According to LAK on r²SCAN geometries, a Ga atom (bonded to 4 O; 3.90 Å from the defect) at an O vacancy holding one H (charge -1; as H on metal; the missing O was bonded to 3 Ga; nearest metals Ga at 1.8 Å, Ga at 1.8 Å, Ga at 2.5 Å, Ga at 3.4 Å and Ga at 3.7 Å) in a-Ga-Zn-O (cation ratio Ga:Zn = 5:1) (remark: such values missed their lab check; a learned potential made the glass; metals trap two of the electrons) has a quadrupole coupling C_Q of ⁷¹Ga of 10.9 MHz.
At the HSE06 on r²SCAN geometries level, a Ga atom (bonded to 4 O; 3.25 Å from the defect) at an O vacancy (charge +2; the missing O was bonded to 3 Ga; nearest metals Ga at 1.6 Å, Ga at 2.5 Å, Ga at 2.7 Å, Ga at 3.2 Å and Ga at 3.3 Å) in amorphous Ga₂O₃ (a-Ga₂O₃) (remark: such values missed their lab check; a learned potential made the glass) shows a quadrupole coupling C_Q of ⁷¹Ga of 11.8 MHz.